Calculated properties

r²SCAN predicts that sulfur trapped by the nitrogen vacancy in dititanium nitride (P42/mnm) (S coordinated by 6 Ti) (remark: not checked against measurements; the lowest interstitial has a host atom off its site, which may take a high barrier to reach; in the undisturbed crystal it would dissolve less, bind to vacancies more strongly and perhaps move faster) has a binding energy of interstitial sulfur to the vacancy excluding ZPE (positive for attraction) of 1.93 eV and a binding energy E_b between the vacancy and the S interstitial (zero-point vibrations included, positive if binding is favourable) of 1.93 eV.